Computed values

[HSE06+D3(BJ)] AsOF [No. 4]: volume = 17.0 Å³/atom